Calculated properties

With r2SCAN, we obtain for Pt2Ag3Au3 (Fmmm) an avg. distance from Au to its 12 NNs of 2.872 Å.
Calculations on Nb3Cu2AuZn6 (Cmmm) with r2SCAN yield an avg. distance from Au to its 12 NNs of 2.711 Å.